Calculated properties

| Crystal | Space group | System | Method | Remark | Result |
|---|---|---|---|---|---|
| HfPtSi (hafnium platinum silicide) | Pnma | neutral antisite Si on the Hf sublattice, 24 atoms per supercell, pure elements as reference | GGA-PBE | - | ΔEf 4.04 eV |
| rutile-type rhodium(IV) oxide | - | (001) surface, thickness t = 6.2 Å | GGA-PBEsol | - | valence band maximum below the vacuum level 5.46 eV |
| Zr4C3N | R-3m | Hf substituting for Zr (next to 6 C), 6.25% Hf | GGA-PBE | - | N(E) within ~0.4 eV of EF 0.171 states/eV per atom |
| CrSeTe | P3m1 | neutral vacant Te site, 27 atoms per supercell, pure elements as reference | PET-OMat-S (machine-learned potential) | doubtful: it includes the strain energy of another functional's geometry | ΔEf 0.88 eV |
| dimagnesium stannide (Mg2Sn) | - | (111) thin film, thickness of about 12 Å, with substitution of the outermost Mg by Hg | GGA-PBE | - | N(E) within ~0.2 eV of EF 0.153 states/eV per atom |
| ordered SnSe1.25S0.75 | Cm | - | PET-OMat-S+D3(BJ) (machine-learned potential) | - | cell volume per atom 24.7 Å³ per atom |
| intermetallic AgPt3Au2 | C2 | (100) surface, thickness t = 4.6 Å | rev-vdW-DF2 | - | workfunction 5.68 eV |
| intermetallic CoFe | - | (110) thin film, thickness of about 10 Å, with substitution of the outermost Fe by Pt | r2SCAN meta-GGA | - | N(E) within ~0.2 eV of EF 0.579 states/eV per atom; spin polarization near EF -54.53 %; maximum local spin moment 3.057 μ_B |